Calculated properties

ZnS in Cm; AM05; calculated widest gap near the Fermi level 2.243 eV; calculated gap between filled and empty levels 2.243 eV; vs experiment: ZnS (phase not stated): band gap 3.54 eV (298 K)
HfC in P6_3mc; MS2; calculated widest gap near the Fermi level 0.936 eV; calculated gap between filled and empty levels 0.936 eV